When a neutral nitrogen monovacancy (VN) (next to 1 Sc and 5 Y) in GaSc2Y3N6 in Cm, #8 (relative to the pure elements, supercell of 36 atoms) is calculated with r2SCAN+SOC, the defect formation energy is 4.2 eV.
When indium at the lead position (InPb) in PbLa3C in R-3m, #166 (site fraction 1/7) is calculated with r2SCAN+SOC (remark: doubtful: it includes the strain energy of another functional's geometry), the substitution energy is 0.5 eV.
We ran HSE on niobium at the scandium position (NbSc) (next to 7 Ga) in Ga3PdSc4 in Pmm2, #25 (site fraction 1/16) and found that its density of states within about 0.4 eV of the Fermi level is 0.546 states/eV per atom.
We ran HISS on O substituting for F in SrCaF2 in R-3m (6.25% O) (remark: doubtful: the average over energy may be far from the value at the Fermi level itself, and can even change the other way) and found that its density of states within about 0.4 eV of the Fermi level is 0.204 states/eV per atom.
When a neutral C vacancy (next to 6 Hf) in Hf3VC4 in Pm-3m (32-atom cell) is calculated with r²SCAN, the mean outward shift of the defect site's first shell of neighbours is 0.053 Å and the largest shift of a host atom is 0.053 Å.
We ran GGA-PBEsol on zinc at the silicon position (ZnSi) in PtY2Si3 in P6/mmm, #191 (site fraction 1/12) and found that its substitution energy is 0.8 eV.
When a (110)-oriented AuPt5 surface in P4/mmm, #123 (d_slab = 9.9 Å) is calculated with r2SCAN+SOC, the work function is 5.6 eV.
We ran GGA-PBEsol on a neutral oxygen interstitial (O_{i}) in Sn2Pd6Sc in P-62m, #189 (27 atoms per supercell) and found that its density of states within about 0.4 eV of the Fermi level is 0.350 states/eV per atom.
We ran r2SCAN+rVV10 on a (11-20)-oriented CrNaSe2 surface in R3m, #160 (d_slab = 5.6 Å) (remark: doubtful: it includes the strain energy of another functional's geometry) and found that its surface energy is 0.9 J/m2.
When a (100)-oriented iron(II) fluoride surface in C2/m, #12 (d_slab = 7.7 Å) is calculated with HSE (remark: not the ground state), the largest spin moment on one atom is 3.628 μB.
When a neutral rhodium monovacancy (VRh) in Co3Rh3W2 in P-6m2, #187 (24 atoms per supercell) is calculated with r²SCAN, the density of states within about 0.4 eV of the Fermi level is 0.694 states/eV per atom, the spin polarisation near the Fermi level is -7.66 %, the net spin moment of the cell is 9.43 μB and the largest spin moment on one atom is 1.395 μB.
We ran rVV10 on antimony at the selenium position (SbSe) (site 4 of 4) in ZrHfS2Se2 in P3m1, #156 (site fraction 1/16) (remark: doubtful: the moment doesn't fit the electron count, so bands are partly filled on this k-mesh) and found that its net spin moment of the cell is 0.556 μB and its largest spin moment on one atom is 0.165 μB.
We ran TM on Bi substituting for Te (site 2 of 2) in LaY2In3Te6 in C2/m (1 in 18) (remark: doubtful: it includes the strain energy of another functional's geometry) and found that its substitution energy is 1.5 eV.
When neutral vanadium on the tellurium site (site 1 of 4) in VMo2WTe8 in P-6m2, #187 (36 atoms per supercell) is calculated with r2SCAN+rVV10, the net spin moment of the cell is 3.901 μB and the largest spin moment on one atom is 1.459 μB.
We ran GGA-PBEsol on Zn2Hg4Cd6SbSe11 in Cm, #8 (remark: doubtful: the moment doesn't fit the electron count, so bands are partly filled on this k-mesh) and found that its calculated gap between filled and empty levels is 0.000 eV.
When a (110)-oriented Al4NiPtRu2 surface in P4mm, #99 (d_slab = 6.4 Å) is calculated with HSE, the work function is 4.9 eV.
We ran rev-vdW-DF2 on a 2D form of Pt2IrS6 in C2/m, #12 (1L) and found that its density of states within about 0.2 eV of the Fermi level is 0.660 states/eV per atom.
When Bi3SbGa2Te9 in Cm, #8 is calculated with r²SCAN, the hole mass (harmonic mean over directions) is 0.381 m_e.
We ran r2SCAN+SOC on the (100) surface of Ag3Al in C2/m (10.0 Å film) (remark: doubtful: it includes the strain energy of another functional's geometry) and found that its surface energy is 1.1 J/m2.
When Co2YBGe in I4mm, #107 is calculated with MACE-MPA-0 (machine-learned potential), the shear modulus (Hill average) is 71.07 GPa, the Young's modulus (Hill average) is 177.5 GPa, the elastic constant C11 is 216.0 GPa, the elastic constant C12 is 61.01 GPa, the elastic constant C13 is 87.54 GPa and the elastic constant C33 is 159.4 GPa.
We ran HISS on a 2D form of C2N2H5Cl in Cmc21, #36 (2 ML) and found that its calculated smallest direct gap is 6.484 eV.
We ran HSE on neutral calcium on the strontium site (CaSr) (site 1 of 2) in ZnCa4Sr3 in P4/mmm, #123 (32 atoms per supercell) and found that its density of states within about 0.4 eV of the Fermi level is 0.928 states/eV per atom.
We ran SCAN+rVV10 on aluminum at the tin position (AlSn) in tin disulfide in I-42d, #122 (site fraction 1/10) (remark: doubtful: it includes the strain energy of another functional's geometry) and found that its substitution energy is -0.8 eV.
We ran MACE-MPA-0+D3(BJ) (machine-learned potential) on Rb4STe in R-3m, #166 and found that its volume is 44 Å³/atom.
When a neutral hafnium monovacancy (v_{Hf}) (site 4 of 4) in TaHf4VC6 in P1, #1 (relative to the pure elements, supercell of 36 atoms) is calculated with GGA-PBEsol, the defect formation energy is 7.9 eV.
We ran TASK on mercury at the aluminum position (HgAl) (site 1 of 2) in strontium dialuminate in C2/c, #15 (site fraction 1/16) and found that its net spin moment of the cell is 1.002 μB and its largest spin moment on one atom is 0.222 μB.
We ran r²SCAN on tungsten at the indium position (WIn) in B1 indium phosphide (25% W doping) and found that its lattice constant a is 5.418 Å, its mean distance from the doped site to its 6 nearest neighbours is 2.712 Å and its change in volume per atom is -4.039 %.
When Tl2Se5 in C2/m is calculated with WC, the calculated smallest direct gap is 0.365 eV.
When Ba3As2Bi in P-62m, #189 is calculated with PET-OMAD-S (machine-learned potential), the elastic constant C44 is 15.85 GPa, the Poisson's ratio (Hill average) is 0.298, the longitudinal speed of sound in a polycrystal is 2.961 km/s, the transverse speed of sound in a polycrystal is 1.588 km/s and the elastic Debye temperature is 157.1 K.
When nickel at the ruthenium position (NiRu) (13-fold site) in Ru3NbSi2 in P4/mmm, #123 (site fraction 1/12) is calculated with SOGGA, the density of states within about 0.4 eV of the Fermi level is 0.500 states/eV per atom.
When V2Ti2Si3 in C2/m, #12 is calculated with SG4 (remark: doubtful: it includes the strain energy of another functional's geometry), the energy of formation is -0.6 eV/atom.
We ran GGA-PBEsol on titanium at the silicon position (TiSi) (10-fold site) in pentaniobium trisilicide in Fmmm, #69 (site fraction 1/12) and found that its density of states within about 0.4 eV of the Fermi level is 0.472 states/eV per atom.